{"compound": "La3Mg4In4", "space_group": "Immm", "method": "r²SCAN", "N(E_F) [per eV per atom]": 0.32}
{"compound": "MoMn2Ni9", "space_group": "P4/mmm", "method": "r²SCAN", "N(E_F) [per eV per atom]": 0.53}
{"compound": "Ba2Zn2In", "space_group": "C2/m", "method": "r²SCAN", "N(E_F) [per eV per atom]": 0.75}
{"compound": "BaIrSi2", "space_group": "R-3m", "method": "r²SCAN", "N(E_F) [per eV per atom]": 0.65}
{"compound": "YPdPt4", "space_group": "P-6m2", "method": "r²SCAN", "N(E_F) [per eV per atom]": 0.67}
{"compound": "Co2NiCuN", "space_group": "P4/mmm", "method": "r²SCAN", "N(E_F) [per eV per atom]": 0.63}
{"compound": "CaPd3Zn2", "space_group": "P6/mmm", "method": "r²SCAN", "N(E_F) [per eV per atom]": 0.29}
{"compound": "HfRh6Al5", "space_group": "Cmmm", "method": "r²SCAN", "N(E_F) [per eV per atom]": 0.30}
{"compound": "Ti6CN2", "space_group": "P4_2/mnm", "method": "r²SCAN", "N(E_F) [per eV per atom]": 0.47}
{"compound": "CaAg5Sn2", "space_group": "Immm", "method": "r²SCAN", "N(E_F) [per eV per atom]": 0.37}
{"compound": "TaNb2Se4", "space_group": "C2/m", "method": "r²SCAN", "N(E_F) [per eV per atom]": 0.32}
{"compound": "Nd2Re3Si5", "space_group": "P4/mnc", "method": "r²SCAN", "N(E_F) [per eV per atom]": 0.36}
{"compound": "LaEu3Si4", "space_group": "Pmm2", "method": "r²SCAN", "N(E_F) [per eV per atom]": 0.59}
{"compound": "Rb2UPuSe6", "space_group": "Fm-3m", "method": "r2SCAN+rVV10", "N(E_F) [per eV per atom]": 0.31}
{"compound": "YbCuAl2", "space_group": "R-3m", "method": "r²SCAN", "N(E_F) [per eV per atom]": 0.67}
{"compound": "NbMnPd2", "space_group": "P4/mmm", "method": "r²SCAN", "N(E_F) [per eV per atom]": 0.41}
{"compound": "Sr2AuGaN", "space_group": "P2_1/m", "method": "r²SCAN", "N(E_F) [per eV per atom]": 0.60}
{"compound": "ErSnGe", "space_group": "Cmcm", "method": "r²SCAN", "N(E_F) [per eV per atom]": 0.39}
{"compound": "Y5Rh2Sb", "space_group": "I4/mcm", "method": "r²SCAN", "N(E_F) [per eV per atom]": 0.87}
{"compound": "BaGdB12", "space_group": "P4/mmm", "method": "r²SCAN", "N(E_F) [per eV per atom]": 0.085}
{"compound": "La2IrGe2", "space_group": "C2/m", "method": "r²SCAN", "N(E_F) [per eV per atom]": 0.65}
{"compound": "CaIn2Sn6", "space_group": "C2/m", "method": "r²SCAN", "N(E_F) [per eV per atom]": 0.44}
{"compound": "LaYCo6", "space_group": "R3m", "method": "r²SCAN", "N(E_F) [per eV per atom]": 0.82}
{"compound": "ω-Zr", "space_group": "P6/mmm", "method": "r²SCAN", "N(E_F) [per eV per atom]": 0.87}